Simulation summary

Task: estimate the PW91 result for tetragonal Ni6PtPdCo6Fe2 (space group No. 121) (remark: doubtful: it includes the strain energy of another functional's geometry).
Answer: energy of mixing from FeCo3PtNi3 and FeCo3PdNi3 in the P-4m2 structure -2.143 meV/atom